Q: What does r2SCAN+U give for AgCuPtF6 in P42nm?
A: The silver electric field gradient (Vzz) is 1.40 ×10²¹ V/m², the η of the EFG at Ag is 0.98, the copper electric field gradient (Vzz) is 0.67 ×10²¹ V/m², the η of the EFG at Cu is 0.50, the magnitude of e²qQ/h at the Cu site is 3.59 MHz and the frequency of the uppermost Cu NQR line is 1.87 MHz.

Task: estimate the r²SCAN result for FeRuPt6 in C2/m.
Answer: net magnetic moment μ 0.00 Bohr magnetons per atom

Q: What does r²SCAN give for TaO(AsO4) in Pnma?
A: The ∂Eg/∂p is 24.4 meV/GPa, the calculated bandgap volume deformation potential αV is -3.16 eV, the calculated volume deformation potential of the minimum direct band gap is -3.16 eV and the modulus of hydrostatic compression is 130 GPa.

Task: estimate the r2SCAN+rVV10 result for CsTlSe4 in Cm.
Answer: heat of formation -0.50 eV atom⁻¹

Task: estimate the r²SCAN result for Cr2NiRu in P4/mmm.
Answer: average Bader volume of Cr 10.3 Å³, average Bader volume of Ni 12.5 Å³ and average Bader volume of Ru 16.4 Å³

Task: estimate the r2SCAN+rVV10 result for MnS2 in C2/m.
Answer: m*_DOS,h 0.97 m_0, effective density of states for holes at T = 300 K 2.4e+19 cm⁻³ and E(VB) − E(VB−1) in the spin channel of the valence-band maximum 0.00 eV

Q: What does r²SCAN give for CaMg2RuH8 in P-3m1?
A: The 4d orbital population per Ru atom (occupied states) is 7.9, the DOS-weighted average of E − E_VBM over occupied Ru 4d states is -1.77 eV, the 1s orbital population per H atom (occupied states) is 1.4 and the DOS-weighted average of E − E_VBM over occupied H 1s states is -3.00 eV.

Q: What does r²SCAN give for Sr4Zn3Si5 in P-6m2?
A: The spectral position of the reflectivity minimum is 460 nm and the reflectivity at the dip is 38 %.